First-principles data

Calculations on the reaction Mo(CO)6 → Mo(CO)5* + CO at a full inhibitor layer of hexafluoroacetylacetone (enol) (bound by Hhfac + OH* → C5HO2F6* + H2O; 2.7 per nm²), less one molecule per cell, on a-Al$_2$O$_3$ slab with 7.2 surface OH per nm² (lateral cell area: 1.11 nm²) with rev-vdW-DF2//r2SCAN+rVV10 (remark: not checked against measurements; one patch of a glass that a learned potential made; the slab has a lower form) yield a ΔE, separated reactants → adsorbed products of 1.48 eV and a reaction energy to the fully separated products, referenced to the separated reactants of 1.21 eV.

With r2SCAN+rVV10//rev-vdW-DF2, we obtain for the reaction CNCO* → CN* + CO* on Co(0001) (remark: not checked against measurements) a ΔE$_{rxn}$ (species adsorbed separately) of -1.38 eV.

With optB88-vdW//r2SCAN+rVV10, we obtain for the reaction Ru(PhEt)(Et-chd) → Ru(PhEt)* + Et-chd (Ru(PhEt)(Et-chd) = (1-ethyl-1,4-cyclohexadiene)(ethylbenzene)ruthenium) on a-Si$_3$N$_4$ slab terminated by NH$_2$ (4.3 nm⁻²) and NH (4.3 nm⁻²) (lateral cell area: 1.16 nm²) (remark: not checked against measurements; its edge-sharing tetrahedra may be unusually reactive; one patch of a glass that a learned potential made; the slab has a lower form) a ΔE, separated reactants → adsorbed products of 0.89 eV, a reaction energy to the fully separated products, referenced to the separated reactants of 1.62 eV and a reaction energy for desorption of the gaseous product of 0.73 eV.

Calculations on acac ligand loss from Al(C$_2$H$_5$)$_2$(acac)* to give Al(C$_2$H$_5$)$_2$* and acac* on IrAl(110) with Al/Ir termination (acac: acetylacetonate) with r2SCAN+rVV10//rev-vdW-DF2 (remark: this method puts whole depositions too far uphill; a bond is so stretched that an adsorbate may be little more than its pieces) yield a ΔE$_{rxn}$ (species adsorbed separately) of 0.51 eV.

Calculations on the reaction O-H* + HfCl4 → O-HfCl3* + HCl at a full inhibitor layer of 2,2,6,6-tetramethyl-3,5-heptanedione (enol) (bound by Hthd + OH* → C11H19O2* + H2O; 1.4 per nm²) on a-SiO$_2$ slab with 4.1 surface OH per nm² (lateral cell area: 1.45 nm²) with rev-vdW-DF2//r2SCAN+rVV10 (remark: not checked against measurements; one patch of a glass that a learned potential made; the reference layer relaxed to a lower form; the slab has a lower form) yield a ΔE, separated reactants → adsorbed products of -0.37 eV and a reaction energy to the fully separated products, referenced to the separated reactants of -0.55 eV.

Calculations on the elementary step Al(CH3)2Cl* + RuCl2(CO)3* → Al(CH3)2Cl2* + RuCl(CO)3* on Al-terminated RuAl(100) with optB88-vdW//rev-vdW-DF2 (remark: this method puts whole depositions too far uphill) yield a ΔE$_{rxn}$ (species adsorbed separately) of -0.48 eV.

With optB88-vdW//rev-vdW-DF2, we obtain for the step from cyclo[CCHCH(O)CH$_2$CH$_2$CH]* and O* (initial state) to cyclo[CCCH$_2$CH$_2$CH(O)CH]* and OH* (final state) on the Ru(0001) facet (remark: not checked against measurements) a ΔE$_{rxn}$ (species adsorbed separately) of 0.65 eV.

With optB88-vdW//rev-vdW-DF2, we obtain for Al(CH$_3$)ClF(ads) → Al(CH$_3$)F(ads) + Cl(ads) on Al-terminated γ-TiAl(110) (remark: this method puts whole depositions too far uphill) a ΔE$_{rxn}$ (species adsorbed separately) of 0.24 eV.

Calculations on bond cleavage in HCN* yielding CN* + H* on ε-TaN(10-11) terminated by N atoms with rev-vdW-DF2 (remark: not checked against measurements) yield a ΔE$_{rxn}$ (species adsorbed separately) of -0.04 eV.

Calculations on the surface reaction CHCHCHCC(ad) → CHCHCH(ad) + C2(ad) on Si-terminated MoSi$_2$(10-11) (hexagonal phase) with optB88-vdW//rev-vdW-DF2 (remark: not checked against measurements) yield a ΔE$_{rxn}$ (species adsorbed separately) of 0.55 eV.

Calculations on the reaction acac* → CH3C(CH)O* + CH3CO* on Ni/Si-terminated NiSi(111) (acac: acetylacetonate) with optB88-vdW//rev-vdW-DF2 (remark: not checked against measurements) yield a ΔE$_{rxn}$ (species adsorbed separately) of -0.43 eV.

With rev-vdW-DF2//r2SCAN+rVV10, we obtain for the reaction AcOH → C2H3O2* + H* (AcOH = acetic acid) on AlN(0001), with NH2 on three in four of the top Al atoms and NH3 on the rest (1.00 nm² cell) (remark: not checked against measurements; the polar slab has an unscreened field) a ΔE, separated reactants → adsorbed products of -0.76 eV.

Calculations on SiF2I2(ads) → SiFI2(ads) + F(ads) on Ni-terminated δ-Ni2Si(100) (axes b < a < c) with optB88-vdW//rev-vdW-DF2 (remark: not checked against measurements) yield a ΔE$_{rxn}$ (species adsorbed separately) of -0.61 eV.

With RPBE//rev-vdW-DF2, we obtain for conversion of the ring species cyclo[CH$_2$CH$_2$CH$_2$CH$_2$CH$_2$CH$_2$CHCH]* to cyclo[CH$_2$CH$_2$CH$_2$CHCH$_2$CH$_2$CHCH]* with release of H* onto Ir(211) (remark: not checked against measurements) a ΔE$_{rxn}$ (species adsorbed separately) of 0.26 eV.

Calculations on the reaction SnCl4(g) → SnCl3* + Cl* (dissociative adsorption) at two bonded surface atoms (bare Si and bare Si) on H-covered Si(110) surface, apart from the reacting sites (1.25 nm² slab cell) with HSE06-D3(BJ)//r2SCAN+rVV10 with a ωB97M-V cluster correction (remark: not checked against measurements) yield a ΔE$_{rxn}$ from the separated reactants to the product of -3.31 eV.

With r2SCAN+rVV10, we obtain for the reaction AcOH → C2H3O2* + H* (by C-H scission; AcOH = acetic acid) on Pt(111) (clean surface) (lateral cell area: 1.07 nm²) (remark: not checked against measurements; its electronic state is in doubt) a reaction energy from the separated reactants to the adsorbed products, with the surface annealed of -0.94 eV.

With rev-vdW-DF2, we obtain for splitting of chemisorbed CHCHCHCHC into adsorbed CHCHCHCH and adsorbed C on C54-TiSi$_2$(111) terminated by Si (remark: not checked against measurements; the surface itself rearranges) a ΔE$_{rxn}$ (species adsorbed separately) of 0.09 eV.

With ωB97M-V//r2SCAN+rVV10, we obtain for the etch step *Zr + *OH + HBr(g) → *Zr-Br + H2O(g) (HBr turning OH into H2O; once the site has reacted with 1 HBr) on clean monoclinic ZrO$_2$(-111) surface (lateral cell area of 1.33 nm²) (remark: not checked against measurements; other bonds change too) a lowest reaction energy found among the sites, separated reactants to separated products of -0.39 eV.

Calculations on the reaction Si-H* + MoO2Cl2 → Si-(MoO2Cl2·H)* on 4H-SiC(0001), with one H on each top Si atom (0.98 nm² cell) with r2SCAN+rVV10 (remark: not checked against measurements; on the hexagonally stacked one of this polytype's two terraces) yield a ΔE, separated reactants → adsorbed products of -0.76 eV.

Calculations on the reaction SiClOCH3* → CH3O* + SiCl* on Si-terminated NbSi2(10-12) with optB88-vdW//rev-vdW-DF2 (remark: not checked against measurements) yield a ΔE$_{rxn}$ (species adsorbed separately) of -0.52 eV.

With RPBE//rev-vdW-DF2, we obtain for the reaction SiClOC(CH3)(CHC(CH3)(O))* → acac* + SiCl* on Si-terminated MnP-type RhSi(011) (axes b < a < c) (acac: acetylacetonate) (remark: not checked against measurements) a ΔE$_{rxn}$ (species adsorbed separately) of 0.89 eV.

With r2SCAN on r2SCAN+rVV10 geometries, we obtain for the reaction Zn-O + HF → Zn-F + H-O of one molecule with one Zn-O bond in vitreous InGaZnO$_4$ (mean of representative bonds, n = 3) (remark: the same calculation in r2SCAN+rVV10 missed its lab check on reaction energies; a learned potential made the glass; the search is unsure in glasses with a metal; many such bonds gave no path; at some sites the attacked bond doesn't fully break; at some sites it includes a lasting rearrangement of the glass) an energy of the product minus that of the free molecule plus the empty glass of -0.01 eV.

Calculations on the reaction SiBr2CH3* → CH3* + SiBr2* on Si-terminated Mo3Si(110) with RPBE//rev-vdW-DF2 (remark: not checked against measurements) yield a ΔE$_{rxn}$ (species adsorbed separately) of 0.23 eV.

With optB88-vdW//rev-vdW-DF2, we obtain for the decomposition of surface-bound CO to surface-bound carbon and oxygen atoms on aluminum/nickel-terminated NiAl(110) (remark: not checked against measurements) a ΔE$_{rxn}$ (species adsorbed separately) of -0.36 eV.